{"compound": "pristine Rh(111)", "system": "surface Rh atom (bonded to 9 Rh, and to Zn of the adsorbate; level with the adsorbate-free surface's top heavy atom; one of 3 alike) beside the adsorbed product of the step ZnEt* → Zn* + Et* (earlier: ZnEt2 dissociates at its bond to Et), coverage 1.01 per nm²", "method": "r2SCAN on r2SCAN+rVV10 geometries", "remark": "the product may have lower forms", "Bader charge of Rh (ground state) [e]": -0.13, "Bader charge of Rh (with the core hole, counting its charge) [e]": -0.23}